Computed values

| crystal | space group | method | band-gap ZPR (fixed lattice, r2SCAN phonons) [meV] | ΔEg(300 K) at fixed lattice parameters with r2SCAN phonons [meV] |
|---|---|---|---|---|
| zinc-blende ZnSe | No. 216 | r2SCAN's harmonic phonons | -60 | -140 |
| alpha-Al2O3 | R-3c | r2SCAN's harmonic phonons | -719 | -787 |
| AlAsO4 | I-4 | r2SCAN's harmonic phonons | -852 | -1195 |
| zircon-type ZrSiO4 | - | r2SCAN's harmonic phonons | -629 | -703 |
| MgSn(BO3)2 | No. 148 | r2SCAN's harmonic phonons | -721 | -853 |
| AgAl3As2Se2 | No. 115 | r2SCAN's harmonic phonons | -64 | -105 |
| molybdenite (molybdenum disulphide) | No. 194 | r2SCAN's harmonic phonons | -42 | -78 |
| rhombohedral aluminum carbide | - | r2SCAN's harmonic phonons | -247 | -302 |